At the r2SCAN level, a neutral vacant In site (Va(In)) in In₃SeS₃ in I4̄3m (In-rich) shows a ΔE_f of 0.0 eV.

At the r2SCAN level, a B interstitial (Bᵢ) in Ni₄B₃ in Pnma shows a change in cell volume induced by one extra boron atom of 9.2 Å3 and a change in total magnetic moment of the cell on adding one B atom of 0.00 μB.

At the r2SCAN+rVV10 level, SnZnCu₂Te₂Se₂ in Fmm2 shows a shear modulus of elasticity of 25 GPa and a Young's modulus of 65 GPa.

According to r2SCAN, the (331) surface of Nb3Mo in Fm-3m has an electron work function of 4.1 eV.

According to r2SCAN+rVV10, Hf5ZrN4 in C2/m has a mean atomic volume of 14 A^3/atom.

At the r2SCAN level, MgInGaS4 in I-4 shows a shear modulus of elasticity of 21 GPa and a Young's modulus of 53 GPa.

According to r2SCAN+rVV10, SrPbGeO4 in P212121 has a density ρ of 6.65 g cm⁻³, a formation energy ΔE_cp relative to the most competing phases of -27 meV atom⁻¹ and an E_coh of 5.12 eV atom⁻¹.

At the HSE06 level, caesium aluminate in Fd3̄m shows a theoretical minimum direct band gap of 6.15 eV.

At the r2SCAN level, Ru₇Ba₂O₁₈ in P1̄ shows a net magnetization of 0.0 μB per atom.

At the r2SCAN level, the (221̄) ScBiO₄ surface in C2/c shows an E_vac − E_VBM of 6.3 eV.

According to r2SCAN, a neutral vacant Ir site (Va(Ir)) in Ir₂Ru in Immm has a vacancy-induced change in total magnetic moment of 0.00 μB.

At the an optimally tuned hybrid (PBE-based, with a spin-orbit correction) level, In₂MgGeO₆ in R3 shows an excess of the minimum direct energy gap over E_g as predicted by the optimally tuned hybrid of 0.03 eV.

According to r2SCAN, DyMn6Sn6 in P6/mmm has a shear modulus of elasticity of 50 GPa and a Young's modulus of 119 GPa.

According to r2SCAN, the (301) Ta₆Ca₄O₁₉ surface in I23 has a surface formation energy of 1.1 J/m^2.

At the r2SCAN level, CuPt₂Ca₃ in Pnma shows a density ρ of 6.93 g cm⁻³, a formation energy ΔE_cp relative to the most competing phases of 30 meV atom⁻¹, an E_coh of 4.32 eV atom⁻¹ and a total density of states (TDOS) at E_F of 0.40 per eV per atom.

According to r2SCAN+rVV10, Ti3TaIn2C2 in P3m1 has a bulk modulus B of 156 GPa.